First-principles data

LDA gives polar o-ZrO₂ with 6.25% of the cations replaced by Sn (epitaxial constraint: polar phase (111), biaxial strain +2%, orientation of lowest energy for this phase, 1 SQS, Zr₃₀Sn₂O₆₄) (remark: not checked against measurements) an energy difference from the polar Pca2_1 film, E − E_film(Pca2_1) of 0.0 meV per formula unit. PBEsol gives HfO₂ (polar orthorhombic Pca2₁) doped with Y on 12.5% of the cation sublattice and charge-balanced by vacancies on 3.12% of O sites (epitaxial constraint: polar phase (001), biaxial strain 0%, orientation of lowest energy for this phase, 1 SQS, Hf₂₈Y₄O₆₂) (remark: not checked against measurements) an energy difference from the polar Pca2_1 film, E − E_film(Pca2_1) of 0.0 meV per formula unit. r²SCAN+rVV10 gives gadolinium-doped HfO₂, monoclinic P21/c polymorph, 12.5% cation-site substitution, 3.12% of O sites vacant as compensation (epitaxial constraint: polar phase (001), biaxial strain 0%, orientation of lowest energy for this phase, 1 SQS, Hf₂₈Gd₄O₆₂) (remark: not checked against measurements) an energy difference from the polar Pca2_1 film, E − E_film(Pca2_1) of -9.4 meV per formula unit. PBEsol gives non-polar orthorhombic (Pbcn) HfO2 with Sn on 6.25% of the cation sites (clamped to the polar phase's (111) plane at +2% biaxial strain, in its own lowest orientation, one quasi-random Hf30Sn2O64 cell) (remark: not checked against measurements) an energy difference from the polar Pca2_1 film, E − E_film(Pca2_1) of 34.4 meV per formula unit. HSE06 on r²SCAN+rVV10 geometries predicts that zinc-doped tetragonal ZrO₂ (space group P42/nmc) with Zn on 3.12% of its cation sites and compensating vacancies on 1.56% of its O sites (epitaxial constraint: polar phase (111), biaxial strain 0%, orientation of lowest energy for this phase, 1 SQS, Zr₃₁ZnO₆₃) (remark: the same calculation in r2SCAN+rVV10 missed its lab check) has an energy difference from the polar Pca2_1 film, E − E_film(Pca2_1) of 18.6 meV per formula unit. HSE06 on r²SCAN+rVV10 geometries gives tetragonal (P42/nmc) Hf₀.₅Zr₀.₅O₂ with uncompensated O vacancies on 1.56% of the O sites (epitaxial constraint: polar phase (111), biaxial strain -2%, orientation of lowest energy for this phase, 1 SQS, Hf₁₆Zr₁₆O₆₃) (remark: the same calculation in r2SCAN+rVV10 missed its lab check; the tetragonal cell is distorted, and is tetragonal only on average) an energy difference from the polar Pca2_1 film, E − E_film(Pca2_1) of 12.3 meV per formula unit. r²SCAN+rVV10 gives Y-substituted Pbca HfO₂ (antipolar orthorhombic), Y/(all cations) = 6.25%, compensating O vacancy site fraction = 1.56% (epitaxial constraint: polar phase (111), biaxial strain -3%, orientation of lowest energy for this phase, 1 SQS, Hf₃₀Y₂O₆₃) (remark: not checked against measurements) an energy difference from the polar Pca2_1 film, E − E_film(Pca2_1) of -17.2 meV per formula unit. HSE06 on r²SCAN+rVV10 geometries predicts that antipolar orthorhombic ZrO₂ (space group Pbca) with an anion-site N fraction of 3.12% and a compensating O-site vacancy fraction of 1.56% (epitaxially matched to polar-phase (111) at +2% in-plane biaxial strain, oriented to minimize its own energy, Zr₃₂O₆₁N₂ cell) (remark: not checked against measurements) has an energy difference from the polar Pca2_1 film, E − E_film(Pca2_1) of 2.7 meV per formula unit. PBEsol gives Hf₀.₅Zr₀.₅O₂ (polar orthorhombic Pca2₁) doped with Sr on 6.25% of the cation sublattice and charge-balanced by vacancies on 3.12% of O sites (epitaxial constraint: polar phase (001), biaxial strain 0%, orientation of lowest energy for this phase, 1 SQS, Hf₁₅Zr₁₅Sr₂O₆₂) (remark: not checked against measurements) an energy difference from the polar Pca2_1 film, E − E_film(Pca2_1) of 0.0 meV per formula unit. PBEsol predicts that polar orthorhombic (Pca21) ZrO2 with La on 6.25% of the cation sites and compensating vacancies on 1.56% of the O sites (clamped to the polar phase's (001) plane at -3% biaxial strain, in its own lowest orientation, one quasi-random Zr30La2O63 cell) (remark: not checked against measurements) has an energy difference from the polar Pca2_1 film, E − E_film(Pca2_1) of -53.1 meV per formula unit. HSE06 on r²SCAN+rVV10 geometries gives Zn-substituted Pbca Hf₀.₅Zr₀.₅O₂ (antipolar orthorhombic), Zn/(all cations) = 3.12%, compensating O vacancy site fraction = 1.56% (epitaxial constraint: polar phase (111), biaxial strain +2%, orientation of lowest energy for this phase, 1 SQS, Zr₁₆Hf₁₅ZnO₆₃) (remark: not checked against measurements) an energy difference from the polar Pca2_1 film, E − E_film(Pca2_1) of 7.3 meV per formula unit. PBEsol gives magnesium-doped HfO₂, monoclinic P21/c polymorph, 6.25% cation-site substitution, 3.12% of O sites vacant as compensation (epitaxial constraint: polar phase (111), biaxial strain +2%, orientation of lowest energy for this phase, 1 SQS, Hf₃₀Mg₂O₆₂) (remark: not checked against measurements) an energy difference from the polar Pca2_1 film, E − E_film(Pca2_1) of -7.7 meV per formula unit.